{"compound": "K₂CuMnBr₆", "space_group": "I4/m, tetragonal", "method": "r²SCAN+U+rVV10 shifted to the HSE06 gap", "refractive index at long wavelengths": 2.28, "electronic permittivity": 5.19, "refractive index at 589 nm": 1.98, "birefringence at long wavelengths": 0.405, "birefringence at 589 nm": 0.356, "onset of direct absorption at 1 per μm [eV]": 1.34}
{"compound": "InSnSe₂", "space_group": "I4mm, tetragonal", "method": "r²SCAN+rVV10", "resistivity times mean free path along worst axis [×10⁻¹⁶ Ω m²]": 39.8}